Calculated properties

HSE06 predicts that Al(SO4)F in Pnna, no. 52 has a magnetic moment of 0.0 Bohr magnetons per atom.
r²SCAN gives PdZn3 in I4/mmm, no. 139 a magnetic moment of 0.0 Bohr magnetons per atom.
HSE06 predicts that BaLuCuSe3 in Cmcm, no. 63 has a magnetic moment of 0.0 Bohr magnetons per atom.
r²SCAN predicts that Ca2Cu3O4Cl2 in I4/mmm, no. 139 has a magnetic moment of 0.0 Bohr magnetons per atom.
PBE gives UTa5Si3 in C222, no. 21 a magnetic moment of 0.0 Bohr magnetons per atom.
r²SCAN predicts that HfZrNi2P2 in P-3m1 has a magnetic moment of 0.0 Bohr magnetons per atom.
r²SCAN predicts that Li7TlSn in Imma has a magnetic moment of 0.0 Bohr magnetons per atom.
r2SCAN+U gives Fe9Cr3O16 in C2/m, no. 12 a magnetic moment of 0.3 Bohr magnetons per atom.
PBE gives KMnBr2Cl2 in R3, no. 146 a magnetic moment of 0.0 Bohr magnetons per atom.
r²SCAN gives Ba2MnS3 in C2221 a magnetic moment of 0.0 Bohr magnetons per atom.
r2SCAN+rVV10 gives ThWO2N2 in I41 a magnetic moment of 0.0 Bohr magnetons per atom.
r²SCAN predicts that LaAuZnGe in Cmcm, no. 63 has a magnetic moment of 0.0 Bohr magnetons per atom.
r²SCAN gives Cu8Ge2S9 in I-4m2, no. 119 a magnetic moment of 0.0 Bohr magnetons per atom.
r²SCAN gives K2OsO2Cl4 in I4/mmm, no. 139 a magnetic moment of 0.0 Bohr magnetons per atom.
r²SCAN predicts that V5OsSi2 in P-4m2, no. 115 has a magnetic moment of 0.0 Bohr magnetons per atom.
PBE predicts that Cs4KAu5 in P3m1 has a magnetic moment of 0.0 Bohr magnetons per atom.